Crystal  System  Theory  Kinetic energy of the C along the normal (at 55.41 fs) [eV]
bare 4H-SiC(11-20)  recoil ejection of C from the surface, T = 0 K, cell area A = 1.07 nm², E_recoil = 10.97 eV, outward and ⊥ surface, outermost C bound to 3 substrate Si atoms, single trajectory  r2SCAN molecular dynamics  0.48